Computed values

According to hybrid DFT (HSE06), a tantalum interstitial (Ta(i)) in diamond cubic elemental silicon in Fd-3m (defect charge 0, electron spin 1/2, point symmetry close to C_3v) (remark: sensitive to the k-mesh) has a total silicon spin population of 0.64 electrons and a total tantalum spin population of 0.36 electrons.